- undercoordinated Si atom with three O neighbours near the interface in model 2 of SiO2 on Si(001), 2.6 Å into the amorphous SiO2 from interface 1, total charge 0, reaction: Si• + HF → Si-F + H: DFT (r2SCAN) (remark: one path at one site in one model; the released atom ends up bonded, not free; the reactants have a lower arrangement; the products have a lower arrangement; only H's modes are counted, with one too many at the saddle; not checked against measurements) zero-point energy contribution to the forward reaction barrier for hydrogen (¹H) -0.014 eV, ZPE correction to the forward barrier (D) -0.010 eV, zero-point energy correction to the reverse barrier for hydrogen -0.035 eV, zero-point energy correction to the reverse barrier for deuterium -0.025 eV, reaction ZPE change, products minus reactants, with ¹H 0.021 eV, difference in zero-point energy between products and reactants, with deuterium 0.015 eV
- Si dangling bond (two O neighbors and one Si neighbor) near the interface between SiO2 and Si0.75Ge0.25(110) pseudomorphically strained to Si, 1.4 Å into the amorphous SiO2 from interface 1, total charge 0, reaction: Si• + HCl → Si-Cl + H: DFT (r2SCAN) (remark: one path at one site in one model; only H's modes are counted, with one too many at the saddle; not checked against measurements) zero-point energy contribution to the forward reaction barrier for hydrogen (¹H) -0.134 eV, ZPE correction to the forward barrier (D) -0.095 eV, zero-point energy correction to the reverse barrier for hydrogen 0.034 eV, zero-point energy correction to the reverse barrier for deuterium 0.024 eV, reaction ZPE change, products minus reactants, with ¹H -0.168 eV, difference in zero-point energy between products and reactants, with deuterium -0.119 eV
- a Si dangling bond (backed by three Si) near the interface of HfO2/SiO2 on Si(001), 0.6 Å into the Si from interface 4, the lower (001) face of Si against SiO2, total charge 0, reaction: Si• + H2 → Si-H + H: DFT (r2SCAN) (remark: one path at one site in one model; the released atom ends up bonded, not free; an end point may not be fully relaxed; more than one step, with one saddle converged; the path dips below its end; only H's modes are counted; the same calculation in HSE06 missed its lab check) zero-point energy contribution to the forward reaction barrier for hydrogen (¹H) -0.153 eV, ZPE correction to the forward barrier (D) -0.108 eV, zero-point energy correction to the reverse barrier for hydrogen -0.152 eV, zero-point energy correction to the reverse barrier for deuterium -0.107 eV, reaction ZPE change, products minus reactants, with ¹H -0.001 eV, difference in zero-point energy between products and reactants, with deuterium -0.001 eV